Simulation summary

At the DFT-HSE06 level, SnPb2MgTe4 in C2/m, monoclinic (at 3 GPa) (remark: without LO-TO splitting) shows a highest optical phonon frequency at Γ of 195 cm⁻¹.
At the MACE-MPA-0 (machine-learned potential) level, TiGa2MgO6 in R3, rhombohedral (remark: without LO-TO splitting) shows a highest optical phonon frequency at Γ of 676 cm⁻¹.